DFT results

Q: What does HSE give for an O vacancy with added 2 H near the interface of amorphous SiO2 on amorphous InGaZnO4 (6.3 Å into the amorphous InGaZnO4 from interface 2) (remark: one site in one model; shallow levels aren't counted; the passivant doesn't stay bonded at the defect; includes a wider rearrangement of the stack; its depth differs with its charge)?
A: The q for E_VBM ≤ E_F ≤ E_CBM in a-InGaZnO₄ is 4 e.